Computed values

formula  symmetry  functional  elastic shear modulus [GPa]  modulus of elasticity [GPa]  Poisson's ratio (μ)  ρ [g cm⁻³]  modulus of hydrostatic compression [GPa]  universal anisotropy index A^U  experiment
BaFeP  P4/nmm  r²SCAN+rVV10  16.6  42.4  0.28  4.84  30.9  5.4  -
Co3MgTi2  #123  r2SCAN  82.3  198  0.20  6.10  110  0.08  -
Pt2ScSrZr  #119  r2SCAN  27.7  75.9  0.37  8.66  95.0  0.33  -
CoO6RhY2  #14  r²SCAN+U  93.3  245  0.31  6.67  214  0.59  -
Sn2H3CPO3Cl2  #2  r²SCAN+rVV10  11.6  28.7  0.23  3.51  16.9  1.1  -
LaScCu2Sn2  P-3m1  r2SCAN  50.1  125  0.24  6.94  79.7  0.57  -
La2MnIr2  Immm  r2SCAN  23.1  64.3  0.39  10.7  97.7  1.1  -
Hf2ZrCoCu2Al3  Amm2  r2SCAN  76.1  194  0.28  8.28  144  0.69  -
EuZn13  #226  r2SCAN  57.7  142  0.23  7.62  87.6  0.15  -
SrMgSbF  P4/nmm  r2SCAN  26.8  67.3  0.26  4.45  45.4  0.40  -
AgF5Zn  #2  r2SCAN  19.2  45.9  0.19  4.69  17.2  4.5  -
MoNd2O10Se2  #2  r2SCAN  38.6  98.2  0.27  5.32  70.4  0.50  -
YFe2CP  Cmcm  r2SCAN  94.0  229  0.22  6.09  135  0.15  -
raspite (PbWO4)  P21/c  r2SCAN  29.0  74.7  0.29  8.31  56.3  0.98  density = 8.46 g/cm³ (raspite, natural mineral, specific gravity); PbWO4 (scheelite type, I41/a): bulk modulus = 64 GPa (298 K, K' fixed at 4)
Ag3Au2Sr2  #12  r2SCAN  21.3  57.1  0.34  8.90  58.8  0.61  -
K2NaYF6  Fm-3m  r2SCAN  21.1  54.3  0.29  3.04  42.1  1.1  -